Formula	Case	Functional	Remark	Quadrupole coupling C_Q of ⁶⁷Zn [MHz]
a-InGaZnO4 cooled at a rate of 270 × 10¹² K/s	Zn atom (bonded to 5 O; 2.89 Å from the defect) at interstitial H (charge -1; as H on metal; nearest metals Zn at 1.6 Å, In at 1.9 Å, Zn at 2.9 Å, In at 3.1 Å and Ga at 3.2 Å)	LAK on r2SCAN geometries	such values missed their lab check; a learned potential made the glass; usually not the lowest form at this charge	16.5